Computed values

Formula	Symmetry	Method	Remark	Total magnetic moment per atom [μB/atom]
W2HoTlO8	#15	r2SCAN	4f moments left out	0.00
Sr4NaSiS4	#5	r2SCAN	-	0.00
Sc5Ge4	Pnma	r2SCAN	-	0.00
MoTa7Sr16O24N7F	#6	r2SCAN	-	0.00